Simulation summary

When Al substituting for Sc at the coincidence interface of Al3Sc(111) with O-terminated α-quartz SiO2(0001) (substituting on the most compressed Sc site, one antisite atom per 0.87 nm², matched at 3:4 surface cells, rotated by 30°, SiO2 strained by 1.7% and 1.7%) is calculated with r2SCAN meta-GGA (remark: not checked against measurements; an idealized interface, with no sites tried inside the SiO2; the partner has distorted; a lower structure may exist; the antisite atom relaxes over 1 Å off that site), the ΔE$_{seg}$ from a substitutional site in bulk Al$_3$Sc (negative = attractive) is -1.11 eV.
When an O atom (bonded to 1 In, 2 Ga and 1 Zn; 3.82 Å from the defect) at an O vacancy holding one H (charge +1; as H on metal; the missing O was bonded to 1 In, 1 Ga and 1 Zn; nearest metals Ga at 1.7 Å, Zn at 1.9 Å, In at 2.9 Å, Zn at 3.5 Å and Ga at 3.5 Å) in amorphous In-Ga-Zn oxide (In:Ga:Zn = 1:2:1) is calculated with r2SCAN meta-GGA (remark: such values missed their lab check; a learned potential made the glass; includes a lasting rearrangement of the glass), the ¹⁷O NMR quadrupolar coupling parameter C_Q is 4.45 MHz and the quadrupole asymmetry parameter η is 0.51.